Calculated properties

| compound | space group | theory | heat of formation [eV/atom] |
|---|---|---|---|
| BPt3Rh4Ru2 | C2/m | DFT-r2SCAN | -0.03 |
| Te6Ti5 | C2/m | r2SCAN+D4 | -0.80 |
| Sr2SmAlO5 | Fmmm | DFT-HSE06 | -3.12 |
| Fe7NiN2 | Amm2 | DFT-r2SCAN | -0.06 |